Simulation summary

| crystal | symmetry | functional | remark | result | lab value |
|---|---|---|---|---|---|
| tetragonal MoZr₄N₄ | I4/m, #87 | phonons alone in r2SCAN, at 300 K | - | mean free path of electrons at 300 K in r2SCAN, with any correction for spin-orbit coupling 8.4 nm; phonon-limited resistivity at 300 K in r2SCAN, with any correction for spin-orbit coupling 39.79 μΩ cm | - |
| rock salt vanadium carbide | - | phonons alone in r2SCAN, at 300 K | - | mean free path of electrons at 300 K in r2SCAN, with any correction for spin-orbit coupling 1.9 nm; phonon-limited resistivity at 300 K 34.71 μΩ cm | resistivity 150 μΩ cm (cubic, 298 K) |
| monoclinic Sc₃SiSe₂ | C2/c, #15 | phonons alone in r2SCAN, at 300 K | - | mean free path of electrons at 300 K in r2SCAN, with any correction for spin-orbit coupling 10.6 nm; phonon-limited resistivity at 300 K in r2SCAN, with any correction for spin-orbit coupling 19.98 μΩ cm | - |
| orthorhombic NiNbSi | Pnma, #62 | phonons alone in r2SCAN, at 300 K | - | mean free path of electrons at 300 K in r2SCAN, with any correction for spin-orbit coupling 3.1 nm; phonon-limited resistivity at 300 K in r2SCAN, with any correction for spin-orbit coupling 70.18 μΩ cm | - |
| rhombohedral Ag₅Pt₃ | R-3m, #166 | the Boltzmann equation for a metal (on r2SCAN's electron-phonon coupling, with PBEsol's spin-orbit correction) | - | mean free path of electrons at 300 K in r2SCAN, with any correction for spin-orbit coupling 18.4 nm; phonon-limited resistivity at 300 K in r2SCAN, with any correction for spin-orbit coupling 8.07 μΩ cm; resistivity at 300 K of a square wire 8 nm wide in r2SCAN, with any correction for spin-orbit coupling 17.5 μΩ cm; Drude lifetime of the electrons at 300 K in r2SCAN, with any correction for spin-orbit coupling 25.0 fs; ratio of the highest to the lowest resistivity by direction 1.06; phonon-limited resistivity at 300 K along the best direction 7.91 μΩ cm | - |
| tetragonal HfGeS | P4/nmm, #129 | the Boltzmann equation for a metal (on r2SCAN's electron-phonon coupling, with PBEsol's spin-orbit correction) | - | mean free path of electrons at 300 K in r2SCAN, with any correction for spin-orbit coupling 16.3 nm; phonon-limited resistivity at 300 K in r2SCAN, with any correction for spin-orbit coupling 26.12 μΩ cm; resistivity at 300 K of a square wire 8 nm wide in r2SCAN, with any correction for spin-orbit coupling 60.7 μΩ cm; Drude lifetime of the electrons at 300 K in r2SCAN, with any correction for spin-orbit coupling 26.6 fs; ratio of the highest to the lowest resistivity by direction 9.12; phonon-limited resistivity at 300 K along the best direction 18.37 μΩ cm | - |
| tetragonal ZnBa₂ | I4/mmm, #139 | phonons alone in r2SCAN, at 300 K | relaxed again to a volume 9% larger than its try's | mean free path of electrons at 300 K in r2SCAN, with any correction for spin-orbit coupling 4.5 nm; phonon-limited resistivity at 300 K in r2SCAN, with any correction for spin-orbit coupling 45.17 μΩ cm | - |
| AgBr2 | C2/m | phonons alone in r2SCAN, at 300 K | - | mean free path of electrons at 300 K in r2SCAN, with any correction for spin-orbit coupling 2.3 nm; phonon-limited resistivity at 300 K in r2SCAN, with any correction for spin-orbit coupling 99.71 μΩ cm | - |
| orthorhombic PtSc₂ | Pnma, #62 | the Boltzmann equation for a metal (on r2SCAN's electron-phonon coupling, with PBEsol's spin-orbit correction) | - | mean free path of electrons at 300 K in r2SCAN, with any correction for spin-orbit coupling 1.6 nm; phonon-limited resistivity at 300 K in r2SCAN, with any correction for spin-orbit coupling 181.08 μΩ cm; resistivity at 300 K of a square wire 8 nm wide in r2SCAN, with any correction for spin-orbit coupling 148.9 μΩ cm; Drude lifetime of the electrons at 300 K 8.3 fs; ratio of the highest to the lowest resistivity by direction in r2SCAN, with any correction for spin-orbit coupling 2.24; phonon-limited resistivity at 300 K along the best direction in r2SCAN, with any correction for spin-orbit coupling 132.34 μΩ cm | - |
| ScCuIn2 | I4/mmm | phonons alone in r2SCAN, at 300 K | - | mean free path of electrons at 300 K in r2SCAN, with any correction for spin-orbit coupling 13.1 nm; phonon-limited resistivity at 300 K 14.07 μΩ cm | - |
| Cu3BS4 | I-42m | phonons alone in r2SCAN, at 300 K | - | mean free path of electrons at 300 K in r2SCAN, with any correction for spin-orbit coupling 7.6 nm; phonon-limited resistivity at 300 K in r2SCAN, with any correction for spin-orbit coupling 31.70 μΩ cm | - |
| orthorhombic MoTaB₂ | Amm2, #38 | the Boltzmann equation for a metal (on r2SCAN's electron-phonon coupling, with PBEsol's spin-orbit correction) | - | mean free path of electrons at 300 K in r2SCAN, with any correction for spin-orbit coupling 6.9 nm; phonon-limited resistivity at 300 K 15.56 μΩ cm; resistivity at 300 K of a square wire 8 nm wide in r2SCAN, with any correction for spin-orbit coupling 22.9 μΩ cm; Drude lifetime of the electrons at 300 K in r2SCAN, with any correction for spin-orbit coupling 9.0 fs; ratio of the highest to the lowest resistivity by direction in r2SCAN, with any correction for spin-orbit coupling 1.62; phonon-limited resistivity at 300 K along the best direction in r2SCAN, with any correction for spin-orbit coupling 13.19 μΩ cm | - |